{"formula": "Nb3Rh2Pt", "sg": "P4/mmm", "xc": "HSE06", "incompressibility [GPa]": 250}
{"formula": "Ge3 Rh1 Sr1", "sg": "I4mm, #107", "xc": "GGA-PBEsol", "incompressibility [GPa]": 91}
{"formula": "ordered AuGaS0.5Se1.5", "sg": "C2, #5", "xc": "r²SCAN", "incompressibility [GPa]": 32}
{"formula": "SrGe3Si", "sg": "I4mm", "xc": "GGA-PBEsol", "incompressibility [GPa]": 58}
{"formula": "Cd1 H5 Rb3", "sg": "I4/mcm, #140", "xc": "MACE-MPA-0 (machine-learned potential)", "incompressibility [GPa]": 20}
{"formula": "Cs1 Na2 S1 Sb1 Se3", "sg": "Cm, #8", "xc": "GGA-PBEsol", "incompressibility [GPa]": 17}
{"formula": "ordered BaGa2Te2.5Se1.5", "sg": "Pm, #6", "xc": "PET-OMat-S (machine-learned potential)", "incompressibility [GPa]": 20}
{"formula": "Au1 In2 Ir1 Mg4", "sg": "P-6m2, #187", "xc": "GGA-PBEsol", "incompressibility [GPa]": 82}
{"formula": "Hf1 Ni1 Ru1 Sc1", "sg": "F-43m, #216", "xc": "GGA-PBEsol", "incompressibility [GPa]": 164}
{"formula": "Ca2RuZn6", "sg": "P-3m1", "xc": "GGA-PBEsol", "incompressibility [GPa]": 72}
{"formula": "Au1 Cu1 Pd2", "sg": "P4/mmm, #123", "xc": "EAM (force field)", "incompressibility [GPa]": 165}
{"formula": "As1 Ca1 Rh1", "sg": "P-6m2, #187", "xc": "GGA-PBEsol", "incompressibility [GPa]": 84}
{"formula": "Mg4 Pb1 Se5", "sg": "Imm2, #44", "xc": "GGA-PBEsol", "incompressibility [GPa]": 43}
{"formula": "ordered RbCd0.5Zn0.5P", "sg": "P-6m2, #187", "xc": "GGA-PBEsol", "incompressibility [GPa]": 36}
{"formula": "ordered ZnGe0.5Si0.5Sb0.5As1.5", "sg": "P1, #1", "xc": "MACE-MPA-0 (machine-learned potential)", "incompressibility [GPa]": 63}
{"formula": "Al2B4N3P3", "sg": "C222", "xc": "PET-OMAD-S (machine-learned potential)", "incompressibility [GPa]": 178}
{"formula": "Al3 Bi2 O6 Sb1", "sg": "C2/m, #12", "xc": "r²SCAN", "incompressibility [GPa]": 152}
{"formula": "Ba1 Hf1 O8 V2", "sg": "P-3m1, #164", "xc": "LDA", "incompressibility [GPa]": 79}
{"formula": "As2 Bi1 In4 N1", "sg": "I-4, #82", "xc": "GGA-PBEsol", "incompressibility [GPa]": 60}
{"formula": "Zr2AuAs4", "sg": "P-4m2", "xc": "HSE06", "incompressibility [GPa]": 117}
{"formula": "Rh1 Ta5", "sg": "P4/mmm, #123", "xc": "GGA-PBEsol", "incompressibility [GPa]": 225}
{"formula": "ordered GeS0.5Se0.5Te", "sg": "P3m1, #156", "xc": "r²SCAN+rVV10", "incompressibility [GPa]": 26}
{"formula": "Au2 K1", "sg": "Imma, #74", "xc": "PET-OMAD-S (machine-learned potential)", "incompressibility [GPa]": 51}
{"formula": "lanthanum aluminum germanide", "sg": "I4_1md, #109", "xc": "GGA-PBEsol", "incompressibility [GPa]": 79}